Simulation summary

Compound & Space group & Case & Method & Result \\
\hline
Pt3 S2 Se6 V1 & - & atomically thin sheet & r2SCAN & lattice constant a 3.614 Å; lattice constant b 12.25 Å; height between the outermost atoms 3.161 Å \\
Ga4AlP3Sb2 & Cm & In substituting for Ga (site 2 of 4), 1 in 12 & r2SCAN & lattice constant a 13.52 Å; lattice constant b 4.064 Å; lattice constant c 9.953 Å; mean distance from the doped site to its 4 nearest neighbours 2.638 Å; change in volume per atom 1.494 % \\
HfZrSe2Te2 & P3m1 & - & r2SCAN+D3(BJ) & lattice constant a 3.870 Å; lattice constant c 25.99 Å \\
A15 Ta3Au & Pm-3n & Be substituting for Au, 1 in 8 & r2SCAN & lattice constant a 5.193 Å; mean distance from the doped site to its 12 nearest neighbours 2.795 Å; change in volume per atom -0.996 % \\